Simulation summary

Crystal, Case, Theory, Remark, Result
glassy InGaZnO4, "In atom (bonded to 6 O; to 5 O without the defect; 2.84 Å from the defect) at interstitial H (charge -1; as a hydroxyl; nearest metals Ga at 2.4 Å, Ga at 2.5 Å, Ga at 2.7 Å, In at 2.8 Å and Ga at 2.9 Å)", r2SCAN meta-GGA, "such values missed their lab check, which had only other elements; a learned potential made the glass; it may ionize in a larger cell; metals trap two of the electrons, and in HSE06 such forms are almost never as stable as charge +1", ¹¹⁵In quadrupolar coupling constant C_Q -200 MHz; electric-field-gradient (EFG) asymmetry η 0.39
amorphous 2:1:1 indium-gallium-zinc oxide, "In atom (bonded to 5 O at 2.13 to 2.22 Å), melt-quench model no. 7, without defects", r2SCAN meta-GGA, "such values missed their lab check, which had only other elements; a learned potential made the glass", ¹¹⁵In quadrupolar coupling constant C_Q 270 MHz; electric-field-gradient (EFG) asymmetry η 0.41
amorphous 3:1:1 indium-gallium-zinc oxide, "In atom (bonded to 6 O; to 7 O without the defect; 3.04 Å from the defect) at interstitial H (charge -1; as H on metal; nearest metals In at 2.0 Å, In at 2.0 Å, In at 2.8 Å, In at 2.9 Å and In at 3.0 Å)", HSE06 on r2SCAN geometries, "such values missed their lab check, which had only other elements; a learned potential made the glass; usually not the lowest form at this charge; includes a lasting rearrangement of the glass", ¹¹⁵In quadrupolar coupling constant C_Q 152 MHz
amorphous 1:1:4 indium-gallium-zinc oxide, "In atom (bonded to 6 O at 2.08 to 2.36 Å), melt-quench model no. 4, without defects", r2SCAN with semicore states, "such values missed their lab check, which had only other elements; a learned potential made the glass; the sign means little, as η is near 1", ¹¹⁵In quadrupolar coupling constant C_Q 258 MHz